First-principles data

crystal & space group & system & theory & min. optical phonon freq. at Γ (imag. as negative) [cm⁻¹] & ε$_∞$ (isotropic average) & directionally averaged long-wavelength refractive index \\
\hline
Al$_2$RbCsS$_4$ & C2, #5 & uniaxial ε_[010] = -3%, ε$_⊥$ = 0 & DFT-r2SCAN & 38.25 & 3.311 & 1.819 \\